Calculated properties

r2SCAN run on ordered Mg0.2Cd0.8Se0.2Te0.8 (#8), neutral V_Cd defect (site 2 of 4), 30-atom cell, chemical potentials of the pure elements (remark: doubtful) finished: energy of formation = 3.3 eV
r2SCAN+SOC run on Mg4YPt5 (#123), (110) slab, 9.4 Å thin film (remark: doubtful: it includes the strain energy of another functional's geometry) finished: E_surf = 1.1 J/m²
TASK run on K2HfH6 (P-62m), (10-10) surface, 16.3 Å film (remark: doubtful: the result may have an error that comes from the set-up or the analysis) finished: computed smallest valence-to-conduction band gap at the same k-point = 3.887 eV
HSE06 run on Ru2AgCu3 (#38), (010) slab, 7.5 Å thin film finished: WF = 4.5 eV
r2SCAN run on Mg3Zn8Al (#160), Ga_Al defect, site fraction 1/4 finished: unit cell dimension a = 5.136 angstrom, cell parameter along the c axis = 25.04 angstrom, average distance from the impurity site to the 16 nearest atoms = 3.044 angstrom, ΔV_atom/V_atom = 0.324 %
r2SCAN run on ordered In0.4Ga0.6As0.2Sb0.8 (#44), neutral Ga_In defect (next to 2 As and 2 Sb), 30-atom cell, chemical potentials of the pure elements finished: energy of formation = 0.0 eV
HSE06 run on Ti5C4O (#71), (001) slab, 15.2 Å thin film finished: N(E) within ~0.2 eV of E_F = 0.199 states/eV per atom
LDA run on VIr2 (I41/amd), (101) surface, 3.7 Å film finished: N(E) within ~0.2 eV of E_F = 0.816 states/eV per atom, largest atomic spin magnetic moment = 0.002 Bohr magnetons
rVV10 run on Na2TcI6 (#148) finished: C33 = 30.85 GPa, C44 = 9.74 GPa, isotropic Poisson ratio (VRH) = 0.323
r2SCAN-L run on InGa2Sn (P4/nmm), (101) surface, 12.3 Å film (remark: doubtful) finished: N(E) within ~0.2 eV of E_F = 0.462 states/eV per atom
HSE06 run on MgBeSn2P4 (#82) finished: computed widest gap in the density of states around E_F = 1.928 eV, computed highest occupied to lowest unoccupied eigenvalue gap = 1.928 eV
BEEF-vdW run on VNi3, (10-10) surface slab, around 8 angstroms thick, outermost nickel swapped out for cobalt (remark: doubtful) finished: WF = 4.9 eV
r2SCAN run on BaInVF6 (#156), neutral Cu_i defect, 27 atoms per supercell finished: largest displacement magnitude among host-lattice atoms = 0.849 angstrom
r2SCAN run on TiNi2Si2 (#139), neutral Ti_Si defect, 25 atoms per supercell finished: N(E) within ~0.4 eV of E_F = 0.652 states/eV per atom
PET-OMat-S (machine-learned potential) run on V2MoAl (#131) finished: polycrystalline shear modulus in the Voigt-Reuss-Hill approximation = 59.31 GPa, isotropic Young's modulus in the Voigt–Reuss–Hill (VRH) scheme = 159.3 GPa, C11 = 244.5 GPa, C12 = 124.7 GPa, C13 = 129.7 GPa, C33 = 264.3 GPa
r2SCAN run on MgYPt6 (#123) finished: unit cell dimension a = 4.026 angstrom, cell parameter along the c axis = 7.999 angstrom
HISS run on YNi4ZnSn2 (#166), (11-20) slab, 8.4 Å thin film finished: N(E) within ~0.2 eV of E_F = 0.467 states/eV per atom
BEEF-vdW run on Au8Sn (#139), (001) slab, 8.2 Å thin film finished: computed bandgap energy = 0.0 eV
r2SCAN run on BaZnSn (#194), Ga_Zn defect, site fraction 1/8 finished: N(E) within ~0.4 eV of E_F = 0.348 states/eV per atom
PBEsol run on In2Ga4PSb5 (#156) finished: B_0 = 49 GPa
r2SCAN run on Heusler MnCo2Si (Fm-3m) (remark: doubtful: the average over energy may be far from the value at the Fermi level itself, and can even change the other way) finished: spin polarization near E_F = 84.89 %
r2SCAN run on La5FeAg2, (010) surface slab, around 12 Å in thickness, indices relative to the ordered structure's axes, outermost La exchanged for Y finished: WF = 3.0 eV
PBEsol run on W2MoCo3 (#25), (110) slab, 4.3 Å thin film finished: N(E) within ~0.2 eV of E_F = 1.192 states/eV per atom
r2SCAN run on Ta5Mo (#123) finished: N(E) within ~0.2 eV of E_F = 1.101 states/eV per atom